DFT results

[B3LYP-D4/C-PCM] the first transition state in the aqueous cleavage of the Si-H bond of Si(GeH3)2(OH)-H (a cluster model of SiGe) by F⁻, 3 further explicit waters, etchant at 1 mol/L, associative path; at this point: Si-F forms: Si-H distance (bond to the leaving group) = 1.486 Å, magnitude of the imaginary frequency = 120 cm-1, Si-F distance (forming bond) = 2.143 Å, angle between the forming bond and the bond to the leaving group = 81 degrees
[LDA on r2SCAN+rVV10 geometries] shorted Al0.67Sc0.33N thin-film capacitor (wurtzite structure, (0001) orientation) with ZrB2(0001) electrodes terminated by zirconium, ZrB2 of AlB2 structure type constrained to the film's in-plane cell, ordered alloy 8 cationic layers thick with minority cations along zigzag chains, one domain, sharp interfaces (remark: not checked against measurements; carriers spilled into the film in r2SCAN+rVV10, so barriers and fields reflect a pinned band edge, not the interface): out-of-plane electric field in the film (negative if it opposes the polarization) = 7.3 MV/cm
[r2SCAN+rVV10] initially clean InP(110) with 0.7 adsorbed HBr molecules per nm², surface unit cell of 1.47 nm²: mean Bader charge before the modification (surface P bonded to 1 H of the added atoms) = -0.82 e, mean Bader charge after the modification (surface P bonded to 1 H of the added atoms) = -0.15 e, mean length of the intact back bonds to In before the modification (surface P bonded to 1 H of the added atoms) = 2.528 Å, mean length of the intact back bonds to In after the modification (surface P bonded to 1 H of the added atoms) = 2.579 Å
[r2SCAN ΔSCF] InGaZnO4 (space group P2/m), interstitial Ga, Ga and Zn ordered in rows, charge +3, atom: O with 1 Zn at 1.91 Å, 1 Ga at 2.00 Å and 2 In at 2.20 to 2.26 Å, 1.9 Å from the defect (remark: such values missed their lab check; metastable, as the same atoms form a lower defect): core-level O 1s binding-energy shift (relative to the same site in the perfect crystal) = 1.23 eV, core-level O 1s binding-energy shift (relative to the mean over O's sites in the perfect crystal) = 1.00 eV, initial-state part of the O 1s shift (relative to the same site in the perfect crystal) = 1.28 eV, final-state (screening) part of the O 1s shift (relative to the same site in the perfect crystal) = -0.05 eV
[r2SCAN+rVV10] free-standing (111) slab of monoclinic (P21/c) HfO2 with 5 cation layers, 1×2 lateral cell, bare surfaces (remark: not checked against measurements): spacing between cation layers 1 and 2 (counted from the surface, mean of both faces) = 2.803 Å, spacing between cation layers 2 and 3 (counted from the surface, mean of both faces) = 2.816 Å
[optB88-vdW//rev-vdW-DF2] CCHCHCHC* → CHCHC* + CHC* on Al-terminated Al3Ta(110) (remark: the same calculation in rev-vdW-DF2 missed its lab check): activation barrier from the adsorbed reactant = 1.54 eV
[DFT-PBEsol] adsorbed copper cluster of 3 atoms on single-layer WSe2, no reaction with the surface (remark: the same calculation in r2SCAN+rVV10 missed its lab check): energy of the heaped or upright form less the flat-lying form = -0.35 eV
[r2SCAN+rVV10//rev-vdW-DF2] reaction Mo(CH2CHCH2)Cp(CO)* → Mo(CH2CHCH2)(Cp)* + CO* on Mo(110) (remark: the same calculation in rev-vdW-DF2 missed its lab check): activation barrier from the adsorbed reactant = 0.79 eV
[RPBE on r2SCAN geometries] cubic Ir (space group Fm-3m), vacancy-mediated migration of titanium, on the Ir sublattice, in a pair with one Ir vacancy (remark: not checked against measurements; a lower, disordered structure isn't counted): migration barrier (in all three dimensions) = 2.45 eV, top of the highest hop in which the guest moves (above the lowest guest-vacancy pair) = 1.57 eV, solute-vacancy binding energy (positive if they attract) = -0.10 eV
[rev-vdW-DF2] dissociation of adsorbed SiHF into adsorbed SiH and F on Ru(0001) (remark: the barrier may be far too high, as the path may not begin at the reactant's lowest pose): F-Si distance in the transition state (breaking bond) = 2.51 Å, magnitude of the transition state's imaginary frequency (rigid slab) = 150 cm-1, net Bader charge on the adsorbate in the transition state = -0.06 e, zero-point correction to the forward barrier = -0.01 eV
[HISS] α-quartz SiO2 (space group P3221), silicon monovacancy, total spin moment of 1 μB in the -3 charge state and 0 μB in the -4 charge state, with a metastable structure in the -4 charge state (remark: an unsure charge correction): mass-weighted displacement ΔQ between the charge states (-3/-4) = 10.69 amu^½ Å, largest displacement of an atom between the charge states (-3/-4) = 0.83 Å
[r2SCAN+rVV10] polar orthorhombic (Pca21) ZrO2 with Y on 6.25% of the cation sites and Ta on 6.25% of the cation sites, (001) film at 0% biaxial strain, one quasi-random Zr28Y2Ta2O64 cell, uniform polarization reversal with the polar and spacer layers swapping roles: mean travel of the anions relative to the cations = 0.571 Å, effective charge of an anion over its travel = -1.97 e
[DFT (LDA)] polar orthorhombic (Pca21) ZrO2 with La on 6.25% of the cation sites and F on 3.12% of the anion sites, stress-free, one quasi-random Zr30La2O62F2 cell (remark: not checked against measurements): lattice constant a = 5.245 Å, lattice constant b = 5.059 Å, lattice constant c = 5.079 Å
[optB88-vdW//rev-vdW-DF2] reaction NiCp(NO)(g) + 3 SiH2I2(g) → NiSi2(s) + SiI2(g) + 2 C2H2(g) + CO(g) + NH3(g) + 4 HI(g) (remark: this method missed its lab check, putting depositions too far uphill): electronic reaction energy = 5.22 eV, reaction free energy with each gas at 1 bar (200 °C) = 1.50 eV, reaction free energy with each gas at 1 bar (300 °C) = 0.78 eV, reaction free energy with each gas at 1 bar (400 °C) = 0.06 eV
[rev-vdW-DF2] MoO(OH)Cl2 on tetragonal MoSi2(112) with Si termination: shortest bond from adsorbate Mo to surface Si = 2.52 Å, shortest bond from adsorbate Mo to surface Mo = 3.10 Å, shortest bond from adsorbate Cl to surface Si = 2.18 Å, shortest bond from adsorbate O to surface Si = 1.70 Å, shortest bond from adsorbate O to surface Mo = 2.14 Å, longest Mo-Cl bond length within the adsorbate = 2.71 Å
[r2SCAN with a full core hole] amorphous phase of In-Ga-Zn-O with 4:2:3 cation stoichiometry, O atom (neighbours Zn at 1.97 Å (which has 5 O), In at 2.10 Å (6 O), Ga at 2.14 Å (5 O), In at 2.23 Å (6 O)), no defects, quench #2, broadening = 1 eV, energy calibrated to expt. ZnO peak (remark: such values missed their lab check; a learned potential made the glass): onset of the O K-edge absorption (where the cross-section reaches 0.25 Mb) = 531.80 eV, centroid of the O K-edge absorption (over 528 to 548 eV) = 538.36 eV, peak energy of the O K-edge absorption (1st of 2 peaks) = 534.9 eV, peak energy of the O K-edge absorption (2nd of 2 peaks) = 538.8 eV
[r2SCAN ΔSCF on r2SCAN+rVV10 geometries] clean (110) surface of tungsten, surface W atom (bonded to 10 W, and to N and Si of the adsorbate; 0.1 Å above the adsorbate-free surface's top heavy atom) beside reacted SiH3(NiPr2) (split into C6H16NSi (on W) and H (on W)), adsorption density 0.88 nm⁻² (remark: its lab check passed, but had no case like this; other products may be lower): core-level W 4f7/2 binding energy (from the Fermi level, calibrated to one measured line) = 31.28 eV, core-level W 4f7/2 binding-energy shift (relative to the substrate's own line) = -0.11 eV, initial-state part of the W 4f7/2 shift (relative to the substrate's own line) = 0.07 eV, final-state (screening) part of the W 4f7/2 shift (relative to the substrate's own line) = -0.18 eV
[transition-state theory on r2SCAN+rVV10] hydroxylated monoclinic ZrO2(-111), with 4.5 bridging OH per nm², reaction C4H9O2* + H2 → C4H10O2 + H* at a full inhibitor layer of butanal (bound by butanal + H* → C4H9O*; 3.0 per nm²), 1.33 nm² cell, gas at 10 Pa (remark: this method missed its lab check on layers' densities and losses; the reference surface relaxed to a lower form): log10 of the net rate per site in s⁻¹, ignoring competing reactions (150 °C) = -24.0, log10 of the net rate per site in s⁻¹, ignoring competing reactions (250 °C) = -17.8, log10 of the net rate per site in s⁻¹, ignoring competing reactions (350 °C) = -13.6, log10 of the net rate per site in s⁻¹, ignoring competing reactions (450 °C) = -10.6
[rev-vdW-DF2//r2SCAN+rVV10] Si(100)-(2×1) passivated with one F per dimer atom (two per dimer), etch step (*Si)2(*SiF)Si• + PF5(g) → (*Si)2(*SiF)SiF + PF4(g) (the dangling bond taking F from PF5), surface unit cell of 1.18 nm² (remark: not checked against measurements): reaction energy (from the separated reactants to the separated products) = -0.27 eV
[PBEsol on r2SCAN geometries] Ga atom occupying an W site in amorphous WN, site average (remark: not checked against measurements; a learned potential made the glass; only 1 site gave a value; sites were chosen for an easy hop of the host's atom): barrier to hop into a neighbouring W vacancy = 0.22 eV
[RPBE//rev-vdW-DF2] the reaction SiN(CH3)2* → N(CH3)2* + Si* on Si-terminated C49-TiSi2(021) (axes a < c < b): activation barrier from the adsorbed reactant = 0.84 eV
[DFT-PBEsol] TiN (space group Fm-3m), randomly placed H atoms on N sites, 5.8 per 100 lattice sites, or 12% of the N sites: density of states at the Fermi level = 0.40 states/(eV atom)
[r2SCAN-D4/SMD//B3LYP-D4 with no outer waters] aqueous ligand exchange reaction [Sn(OH)6]²⁻ + HF → [SnF(OH)5]²⁻ + H2O (remark: not checked against measurements, and ωB97M-V/SMD's mean absolute error on binding constants is 8.1 log units): log10 of the equilibrium constant at 25 °C = 11.5
[PBE0-D3(BJ)] gas-phase reaction GeH3(iPr) → GeH3 + iPr: bond dissociation enthalpy at 298 K = 285.0 kJ/mol, reaction entropy at 298 K and 1 bar = 177 J/(mol K)
[RPBE] coincidence interface of tetragonal WSi2(110) with Ta-terminated WC-type TaN(0001), domain-matched at 4:9 surface unit cells, 0.2° twist, TaN carrying strains of 3.1% and 2.3% (remark: not checked against measurements; an idealized interface): work of cleaving inside the WSi2, leaving its interfacial layer attached = 3.51 J/m²
[scalar-relativistic r2SCAN] isolated system of one neutral chlorine atom and one neutral palladium atom, unrestricted formalism, lowest electronic state obtained: expectation value of S² (0.25 Å apart) = 0.77, expectation value of S² (0.3 Å apart) = 3.76, expectation value of S² (0.35 Å apart) = 0.76, expectation value of S² (0.4 Å apart) = 0.75, expectation value of S² (0.45 Å apart) = 0.75, expectation value of S² (0.5 Å apart) = 0.75
[DFT-PBEsol] wurtzite ZnO co-doped with Na (8.33% of cation sites) and Ga (8.33% of cation sites), 0 GPa, Zn40Na4Ga4O48 quasirandom supercell, single configuration (remark: not checked against measurements; the gap is narrow, which makes responses unsure): longitudinal sound speed along c at open circuit = 6.04 km/s
[r2SCAN+rVV10] hydroxylated wurtzite ZnO(0001), with 5.6 bridging OH per nm², surface O atom (bonded to 2 H and Zn; donating 2 H bonds to O; 0.6 Å above the adsorbate-free surface's top heavy atom) beside reacted SiMe3Cl (split into C3H9Si (on O) and Cl (on Zn)), coverage 0.92 per nm² (remark: the slab has an unscreened polarization field; other products may be lower): shortest bond length O-H = 0.99 Å, longest bond length O-H = 1.02 Å, bond length O-Zn = 2.02 Å, shortest hydrogen-bond length from H to its acceptor (donated to O) = 1.57 Å
[ωB97M-V//PBE0-D3(BJ)] gas-phase reaction GaH2(NEt2) → GaH(NEt2) + H (remark: not checked against measurements): bond dissociation enthalpy at 298 K = 342.7 kJ/mol, Gibbs energy of reaction at 298 K and 1 bar = 306 kJ/mol, Gibbs energy of reaction at 500 K and 1 bar = 281 kJ/mol, Gibbs energy of reaction at 700 K and 1 bar = 255 kJ/mol
[RPBE//r2SCAN+rVV10] otherwise H-covered Si(001)-2×1, with its top two layers of Ge, reaction Cl* + H* → HCl(g) (recombinative desorption) at neighbouring atoms of two dimers in one row (Ge-Cl and Ge-H), 2.36 nm² cell (remark: r2SCAN+rVV10 missed its lab check on barriers; the saddle may be that of another motion): activation barrier = 1.70 eV, reverse barrier (from the adsorbed products) = 0.01 eV, overall barrier (largest rise from any state to a later one, desorption included) = 1.70 eV
[LC-ωPBE-D3(BJ)/SMD//B3LYP-D4] H3O⁺-mediated Si–C bond hydrolysis in Si(OSiH3)2(OH)–CH3 (low-k SiCOH cluster model) in aqueous solution, explicit solvation by 3 extra waters, 1 molar etchant, dissociative channel (remark: this method missed its lab check; probably too high, as the hydronium must stay beside the bond): Gibbs energy of the reactant complex relative to the separated reactants (25 °C) = 38.6 kJ/mol, Gibbs energy of the first transition state relative to the separated reactants (Si-C breaks and 3 H transfers, 25 °C) = 194.2 kJ/mol, Gibbs energy of the first intermediate relative to the separated reactants (with the bond broken and nothing in its place, 25 °C) = 185.0 kJ/mol, Gibbs energy of the second intermediate relative to the separated reactants (with the bond whole, 25 °C) = 192.8 kJ/mol, Gibbs energy of the product complex relative to the separated reactants (25 °C) = -42.1 kJ/mol
[DFT-r2SCAN] HfZrO4 (space group Pc), W on Hf's site, net spin 1 μB at charge +1 and 2 μB at charge 0 (remark: such values missed their lab check): relaxation energy (charge +1, from the geometry of charge 0) = 0.86 eV, Huang Rhys factor (charge +1, from the geometry of charge 0) = 16, effective phonon energy (charge +1, along the +1/0 configuration coordinate) = 47 meV, relaxation energy (charge 0, from the geometry of charge +1) = 0.84 eV, Huang Rhys factor (charge 0, from the geometry of charge +1) = 16, effective phonon energy (charge 0, along the +1/0 configuration coordinate) = 46 meV